DFT results

Q: What does r2SCAN give for trigonal Ag2CaSe2 (space group P-3m1)?
A: The one-dimensional rms displacement of Ag atoms at 298 K is 0.150 Å, the one-dimensional rms displacement of Ca atoms at 298 K is 0.112 Å and the one-dimensional rms displacement of Se atoms at 298 K is 0.104 Å.

Q: What does r2SCAN give for tetragonal CuRbO (space group I4/mmm)?
A: The one-dimensional rms displacement of Rb atoms at 298 K is 0.140 Å, the one-dimensional rms displacement of Cu atoms at 298 K is 0.125 Å and the one-dimensional rms displacement of O atoms at 298 K is 0.135 Å.

Q: What does r2SCAN+rVV10 give for rhombohedral LaRbS2 (space group R-3m)?
A: The one-dimensional rms displacement of Rb atoms at 298 K is 0.129 Å, the one-dimensional rms displacement of La atoms at 298 K is 0.091 Å and the one-dimensional rms displacement of S atoms at 298 K is 0.102 Å.

Task: estimate the r2SCAN result for monoclinic CuGe2P3 (space group Cc).
Answer: one-dimensional rms displacement of Cu atoms at 298 K 0.090 Å, one-dimensional rms displacement of Ge atoms at 298 K 0.079 Å and one-dimensional rms displacement of P atoms at 298 K 0.080 Å

Task: estimate the r2SCAN result for olivine-type Mg2SiS4 (space group Pnma).
Answer: one-dimensional rms displacement of Mg atoms at 298 K 0.105 Å, one-dimensional rms displacement of Si atoms at 298 K 0.083 Å and one-dimensional rms displacement of S atoms at 298 K 0.091 Å

Task: estimate the r2SCAN result for tetragonal ordered Mg0.5Cd0.5S (space group I-42d).
Answer: one-dimensional rms displacement of Mg atoms at 298 K 0.114 Å, one-dimensional rms displacement of Cd atoms at 298 K 0.124 Å and one-dimensional rms displacement of S atoms at 298 K 0.109 Å

Q: What does r2SCAN+U give for tetragonal Co2TeO6 (space group P42/mnm)?
A: The one-dimensional rms displacement of Co atoms at 298 K is 0.046 Å, the one-dimensional rms displacement of Te atoms at 298 K is 0.043 Å and the one-dimensional rms displacement of O atoms at 298 K is 0.067 Å.

Task: estimate the r2SCAN result for triclinic CrBa2N3 (space group P-1).
Answer: one-dimensional rms displacement of Ba atoms at 298 K 0.095 Å, one-dimensional rms displacement of Cr atoms at 298 K 0.072 Å and one-dimensional rms displacement of N atoms at 298 K 0.100 Å

Q: What does r2SCAN give for orthorhombic Cu2TlO2 (space group Imma)?
A: The one-dimensional rms displacement of Tl atoms at 298 K is 0.143 Å, the one-dimensional rms displacement of Cu atoms at 298 K is 0.122 Å and the one-dimensional rms displacement of O atoms at 298 K is 0.122 Å.

Task: estimate the r2SCAN result for Sm3AgSiS7 (space group P63).
Answer: one-dimensional rms displacement of Ag atoms at 298 K 0.105 Å, one-dimensional rms displacement of Sm atoms at 298 K 0.086 Å, one-dimensional rms displacement of Si atoms at 298 K 0.080 Å and one-dimensional rms displacement of S atoms at 298 K 0.088 Å

Task: estimate the r2SCAN result for η-trimanganese dinitride (space group I4/mmm).
Answer: one-dimensional rms displacement of Mn atoms at 298 K 0.070 Å and one-dimensional rms displacement of N atoms at 298 K 0.070 Å

Q: What does r2SCAN give for L21 GaNbCo2?
A: The one-dimensional rms displacement of Co atoms at 298 K is 0.067 Å, the one-dimensional rms displacement of Nb atoms at 298 K is 0.056 Å and the one-dimensional rms displacement of Ga atoms at 298 K is 0.065 Å.

Task: estimate the r2SCAN result for tetragonal Ta5Ge3 (space group I4/mcm).
Answer: one-dimensional rms displacement of Ta atoms at 298 K 0.058 Å and one-dimensional rms displacement of Ge atoms at 298 K 0.059 Å

Task: estimate the r2SCAN result for SrTeO3 (space group P21/c).
Answer: one-dimensional rms displacement of Sr atoms at 298 K 0.094 Å, one-dimensional rms displacement of Te atoms at 298 K 0.087 Å and one-dimensional rms displacement of O atoms at 298 K 0.121 Å

Task: estimate the r2SCAN result for rhombohedral AlScZn3O6 (space group R3m).
Answer: one-dimensional rms displacement of Zn atoms at 298 K 0.080 Å, one-dimensional rms displacement of Sc atoms at 298 K 0.068 Å, one-dimensional rms displacement of Al atoms at 298 K 0.064 Å and one-dimensional rms displacement of O atoms at 298 K 0.074 Å

Task: estimate the r2SCAN+rVV10 result for tetragonal Au2Se (space group P4/nmm).
Answer: one-dimensional rms displacement of Au atoms at 298 K 0.140 Å and one-dimensional rms displacement of Se atoms at 298 K 0.129 Å

Task: estimate the r2SCAN result for Ti2C (space group Fd-3m).
Answer: one-dimensional rms displacement of Ti atoms at 298 K 0.061 Å and one-dimensional rms displacement of C atoms at 298 K 0.067 Å

Q: What does r2SCAN give for H-type lanthanum pyrosilicate (space group P-1)?
A: The one-dimensional rms displacement of La atoms at 298 K is 0.077 Å, the one-dimensional rms displacement of Si atoms at 298 K is 0.069 Å and the one-dimensional rms displacement of O atoms at 298 K is 0.091 Å.

Task: estimate the r2SCAN result for monoclinic TiMg3BaN4 (space group Cm).
Answer: one-dimensional rms displacement of Ba atoms at 298 K 0.082 Å, one-dimensional rms displacement of Mg atoms at 298 K 0.074 Å, one-dimensional rms displacement of Ti atoms at 298 K 0.060 Å and one-dimensional rms displacement of N atoms at 298 K 0.076 Å

Q: What does r2SCAN give for Mn2VSe4 (space group C2/m)?
A: The one-dimensional rms displacement of Mn atoms at 298 K is 0.102 Å, the one-dimensional rms displacement of V atoms at 298 K is 0.096 Å and the one-dimensional rms displacement of Se atoms at 298 K is 0.096 Å.

Q: What does r2SCAN give for tetragonal Cr2AgYO8 (space group I-4)?
A: The one-dimensional rms displacement of Ag atoms at 298 K is 0.105 Å, the one-dimensional rms displacement of Y atoms at 298 K is 0.077 Å, the one-dimensional rms displacement of Cr atoms at 298 K is 0.075 Å and the one-dimensional rms displacement of O atoms at 298 K is 0.098 Å.

Task: estimate the r2SCAN+U result for pyrochlore In2Mn2O7.
Answer: one-dimensional rms displacement of Mn atoms at 298 K 0.053 Å, one-dimensional rms displacement of In atoms at 298 K 0.076 Å and one-dimensional rms displacement of O atoms at 298 K 0.075 Å

Q: What does r2SCAN+U give for orthorhombic CoCO3 (cobalt(II) carbonate) (space group Pnma)?
A: The one-dimensional rms displacement of Co atoms at 298 K is 0.077 Å, the one-dimensional rms displacement of C atoms at 298 K is 0.074 Å and the one-dimensional rms displacement of O atoms at 298 K is 0.088 Å.

Task: estimate the r2SCAN result for trigonal CdSb2O6 (space group P-31m).
Answer: one-dimensional rms displacement of Cd atoms at 298 K 0.082 Å, one-dimensional rms displacement of Sb atoms at 298 K 0.064 Å and one-dimensional rms displacement of O atoms at 298 K 0.081 Å

Q: What does r2SCAN+U+rVV10 give for rhombohedral FeC4O4·2H2O (space group R-3)?
A: The one-dimensional rms displacement of Fe atoms at 298 K is 0.104 Å, the one-dimensional rms displacement of H atoms at 298 K is 0.183 Å, the one-dimensional rms displacement of C atoms at 298 K is 0.136 Å and the one-dimensional rms displacement of O atoms at 298 K is 0.154 Å.

Q: What does r2SCAN give for tetragonal AlGaTeO6 (space group P42nm)?
A: The one-dimensional rms displacement of Ga atoms at 298 K is 0.057 Å, the one-dimensional rms displacement of Al atoms at 298 K is 0.057 Å, the one-dimensional rms displacement of Te atoms at 298 K is 0.045 Å and the one-dimensional rms displacement of O atoms at 298 K is 0.065 Å.

Q: What does r2SCAN give for BaIrF6 (space group R-3)?
A: The one-dimensional rms displacement of Ba atoms at 298 K is 0.101 Å, the one-dimensional rms displacement of Ir atoms at 298 K is 0.086 Å and the one-dimensional rms displacement of F atoms at 298 K is 0.124 Å.

Q: What does r2SCAN give for BaY2F8 (space group C2/m)?
A: The one-dimensional rms displacement of Ba atoms at 298 K is 0.092 Å, the one-dimensional rms displacement of Y atoms at 298 K is 0.072 Å and the one-dimensional rms displacement of F atoms at 298 K is 0.107 Å.

Task: estimate the r2SCAN result for monoclinic Ta3GdO9 (space group C2/m).
Answer: one-dimensional rms displacement of Gd atoms at 298 K 0.069 Å, one-dimensional rms displacement of Ta atoms at 298 K 0.055 Å and one-dimensional rms displacement of O atoms at 298 K 0.076 Å

Task: estimate the r2SCAN result for monoclinic ordered In0.75Al0.25N (space group Cm).
Answer: one-dimensional rms displacement of In atoms at 298 K 0.069 Å, one-dimensional rms displacement of Al atoms at 298 K 0.066 Å and one-dimensional rms displacement of N atoms at 298 K 0.072 Å

Task: estimate the r2SCAN result for Tl2AcPu3O12 (space group R-3m).
Answer: one-dimensional rms displacement of Tl atoms at 298 K 0.174 Å, one-dimensional rms displacement of Ac atoms at 298 K 0.099 Å, one-dimensional rms displacement of Pu atoms at 298 K 0.082 Å and one-dimensional rms displacement of O atoms at 298 K 0.122 Å

Task: estimate the r2SCAN result for monoclinic K3Rh(C2O4)2Cl2·4H2O (space group C2/m).
Answer: one-dimensional rms displacement of K atoms at 298 K 0.168 Å, one-dimensional rms displacement of Rh atoms at 298 K 0.112 Å, one-dimensional rms displacement of H atoms at 298 K 0.235 Å, one-dimensional rms displacement of C atoms at 298 K 0.133 Å, one-dimensional rms displacement of O atoms at 298 K 0.163 Å and one-dimensional rms displacement of Cl atoms at 298 K 0.144 Å